With DFT-PBEsol, we obtain for Ga2CO (space group R3m, no. 160) a near-Fermi-level density of states (DOS, window half-width ≈ 0.4 eV) of 0.115 states/eV per atom.
Calculations on the (001) facet of TiGeSi (space group C2/c, no. 15) (film thickness 8.7 Å) with DFT-r2SCAN yield a near-Fermi-level density of states (DOS, window half-width ≈ 0.2 eV) of 0.640 states/eV per atom.